Computed values

With SevenNet-0 (machine-learned potential), we obtain for Al5P3BiSb (space group R3m) a GH of 21.35 GPa, a VRH Young's modulus of 57.48 GPa, a C11 of 95.82 GPa, a C12 of 43.72 GPa, a C13 of 43.31 GPa and a C33 of 110.0 GPa.

Calculations on tetragonal SrCu₂Se₂ (space group I4/mmm) with PET-MAD-S 1.6 (machine-learned potential) yield a GH of 26.31 GPa, a VRH Young's modulus of 69.47 GPa, a C11 of 137.9 GPa, a C12 of 14.32 GPa, a C13 of 38.57 GPa and a C33 of 120.1 GPa.

With GGA-PBEsol, we obtain for tetragonal Sr₂CaCu (space group P4mm) a GH of 11.93 GPa, a VRH Young's modulus of 29.99 GPa, a C11 of 46.06 GPa, a C12 of 5.14 GPa, a C13 of 11.80 GPa and a C33 of 35.74 GPa.

Calculations on Pb7HgTe8 (space group Pmmm) with PET-OMAD-S (machine-learned potential) yield a GH of 16.14 GPa, a VRH Young's modulus of 42.92 GPa, a VRH Poisson's ratio of 0.330, a speed of sound (longitudinal, polycrystalline) of 2.736 km s⁻¹, a transverse elastic wave velocity in the polycrystal of 1.379 km s⁻¹ and an elastic Debye temperature θD of 144.0 K.

Calculations on In4AlAs5 (space group R3m) with GGA-PBEsol yield a GH of 28.15 GPa, a VRH Young's modulus of 72.70 GPa, a C11 of 100.9 GPa, a C12 of 39.71 GPa, a C13 of 33.07 GPa and a C33 of 109.2 GPa.

Calculations on tetragonal Sr₂FeO₂F₂ (space group I4/mmm) with MACE-MPA-0 (machine-learned potential) yield a GH of 39.90 GPa, a VRH Young's modulus of 102.7 GPa, a C11 of 143.4 GPa, a C12 of 88.00 GPa, a C13 of 35.64 GPa and a C33 of 128.2 GPa.

With PET-MAD-S 1.6 (machine-learned potential), we obtain for monoclinic TiB₃N₄ (space group Pm) a GH of 163.0 GPa, a VRH Young's modulus of 395.8 GPa, a VRH Poisson's ratio of 0.214, a speed of sound (longitudinal, polycrystalline) of 11.10 km s⁻¹, a transverse elastic wave velocity in the polycrystal of 6.698 km s⁻¹ and an elastic Debye temperature θD of 1112 K.

With SevenNet-0 (machine-learned potential), we obtain for monoclinic AgInS₂O₈ (space group C2/m) a GH of 15.44 GPa, a VRH Young's modulus of 39.61 GPa, a VRH Poisson's ratio of 0.283, a speed of sound (longitudinal, polycrystalline) of 3.588 km s⁻¹, a transverse elastic wave velocity in the polycrystal of 1.974 km s⁻¹ and an elastic Debye temperature θD of 268.7 K.

With PET-MAD-S 1.6+D3(BJ) (machine-learned potential), we obtain for tetragonal Ba₂HFCl₂ (space group P4̄m2) a GH of 19.53 GPa, a VRH Young's modulus of 50.68 GPa, a C11 of 76.62 GPa, a C12 of 18.85 GPa, a C13 of 33.44 GPa and a C33 of 52.11 GPa.

With SevenNet-0 (machine-learned potential), we obtain for trigonal BaPdSbO₆ (space group P312) a GH of 28.50 GPa, a VRH Young's modulus of 76.23 GPa, a C11 of 136.1 GPa, a C12 of 78.67 GPa, a C13 of 49.35 GPa and a C33 of 97.04 GPa.

With PET-OMAD-S (machine-learned potential), we obtain for tetragonal ordered In₀.₂Ga₀.₈Sb (space group I4̄) a GH of 24.32 GPa, a VRH Young's modulus of 62.14 GPa, a C11 of 73.62 GPa, a C12 of 30.11 GPa, a C13 of 36.03 GPa and a C33 of 67.65 GPa.

Calculations on tetragonal K₂BeO₂ (space group I4/mmm) with GGA-PBEsol yield a GH of 14.17 GPa, a VRH Young's modulus of 37.52 GPa, a C11 of 52.60 GPa, a C12 of 21.06 GPa and a C13 of 22.56 GPa.

With PET-OMat-S (machine-learned potential), we obtain for hexagonal ZrRuZn (space group P6̄2m) a GH of 44.90 GPa, a VRH Young's modulus of 122.2 GPa, a C11 of 212.2 GPa, a C12 of 142.0 GPa, a C13 of 107.6 GPa and a C33 of 187.3 GPa.

With MACE-MPA-0 (machine-learned potential), we obtain for rhombohedral Cr₂MoMn (space group R3̄m) a GH of 102.8 GPa, a VRH Young's modulus of 267.2 GPa, a highest Gamma-point phonon wavenumber of the calculated cell of 266.9 1/cm, a VRH Poisson's ratio of 0.299, a speed of sound (longitudinal, polycrystalline) of 6.646 km s⁻¹ and a transverse elastic wave velocity in the polycrystal of 3.559 km s⁻¹.

With vdW-DF-C09, we obtain for rhombohedral Al₂NP (space group R3m) a GH of 55.28 GPa, a VRH Young's modulus of 141.9 GPa, a C11 of 179.6 GPa, a C12 of 60.46 GPa, a C13 of 63.51 GPa and a C33 of 265.4 GPa.

Calculations on GaAlPSb (space group Pmm2) with PET-OMAD-S (machine-learned potential) yield a GH of 33.86 GPa, a VRH Young's modulus of 86.20 GPa, a VRH Poisson's ratio of 0.273, a Vickers hardness HV from an empirical formula of 5.113 GPa, a speed of sound (longitudinal, polycrystalline) of 5.037 km s⁻¹ and a transverse elastic wave velocity in the polycrystal of 2.815 km s⁻¹.

With MACE-MPA-0 (machine-learned potential), we obtain for monoclinic Na₂Li₂ZrO₄ (space group C2/m) a GH of 36.33 GPa, a VRH Young's modulus of 90.97 GPa, a VRH Poisson's ratio of 0.252, a speed of sound (longitudinal, polycrystalline) of 5.903 km s⁻¹, a transverse elastic wave velocity in the polycrystal of 3.400 km s⁻¹ and an elastic Debye temperature θD of 482.7 K.

Calculations on tetragonal BaCoRhGe₂ (space group I4̄m2) with SevenNet-l3i5 (machine-learned potential) yield a GH of 26.85 GPa, a VRH Young's modulus of 69.74 GPa, a C11 of 109.7 GPa, a C12 of 37.53 GPa, a C13 of 44.06 GPa and a C33 of 64.29 GPa.

With PET-OMAD-S (machine-learned potential), we obtain for Ti2RuAgAl2 (space group P-6m2) a GH of 26.16 GPa, a VRH Young's modulus of 73.87 GPa, a C11 of 219.7 GPa, a C12 of 141.8 GPa, a C13 of 88.51 GPa and a C33 of 196.0 GPa.

With PET-MAD-S 1.6 (machine-learned potential), we obtain for rhombohedral BaPdCuSi (space group R3m) a GH of 23.96 GPa, a VRH Young's modulus of 63.68 GPa, a C11 of 121.9 GPa, a C12 of 52.62 GPa, a C13 of 32.24 GPa and a C33 of 92.31 GPa.

Calculations on Na2Li2BaP2 (space group R-3m) with SG4 yield a GH of 26.84 GPa, a VRH Young's modulus of 64.37 GPa, a C11 of 78.87 GPa, a C12 of 17.59 GPa and a C13 of 17.53 GPa.

Calculations on Ca3Pb6BiSb2 (space group C2/m) with PET-OMat-S (machine-learned potential) yield a GH of 7.67 GPa, a VRH Young's modulus of 21.40 GPa, a VRH Poisson's ratio of 0.394, a speed of sound (longitudinal, polycrystalline) of 2.307 km s⁻¹, a transverse elastic wave velocity in the polycrystal of 0.964 km s⁻¹ and an elastic Debye temperature θD of 104.0 K.

With PET-OMAD-S (machine-learned potential), we obtain for orthorhombic PtCu₃ (space group Cmmm) a GH of 60.33 GPa, a VRH Young's modulus of 162.9 GPa, a VRH Poisson's ratio of 0.351, a speed of sound (longitudinal, polycrystalline) of 4.511 km s⁻¹, a transverse elastic wave velocity in the polycrystal of 2.164 km s⁻¹ and an elastic Debye temperature θD of 312.7 K.

With MACE-MPA-0+D3(BJ) (machine-learned potential), we obtain for YInSe3 (space group R3m) a GH of 17.01 GPa, a VRH Young's modulus of 44.10 GPa, a C11 of 64.87 GPa, a C12 of 26.13 GPa, a C13 of 17.77 GPa and a C33 of 71.76 GPa.